Calculated properties

We ran r²SCAN on tetragonal Pd2PtCuHg2 (P4mm) and found that its volume is 16 Å³ per atom.
We ran r2SCAN+rVV10 on hexagonal Hf4S5 (P63/mmc) and found that its volume is 18 Å³ per atom.
When Ti6MnGe (Pmna) is calculated with r²SCAN, the volume is 16 Å³ per atom.
We ran r²SCAN on SrCuAsF7 (P21/m) and found that its volume is 16 Å³ per atom.